rocksalt MgO, (Sc_Mg–Ga_Mg) defect complex, charge 0, atom: Sc with 6 O at 2.11 to 2.27 Å, part of the defect by PBEsol ΔSCF on r2SCAN geometries (remark: such values missed their lab check, which had only other elements; less sure, as charge may have moved towards the hole) -> Sc 2p core-level binding energy shift relative to substitutional Sc on the Mg site in charge state +1 -1.64 eV